With PBEsol on HSE06 geometries, we obtain for Ca incorporated on the Hf sublattice neighboring Si incorporated on the Hf sublattice (CaHf–SiHf) in monoclinic hafnium dioxide (charge -1, spin 1/2, about C1 symmetry, nucleus: Hf with 7 O at 2.02 to 2.33 Å, 3.54 Å from the atom with the most spin) (remark: this charge is never the stable one; the isotropic part lacks core polarization) a Hf-177 isotropic HFCC of -9.52 MHz and a ¹⁷⁷Hf anisotropic hyperfine parameter b (A∥ = a + 2b) of 0.67 MHz.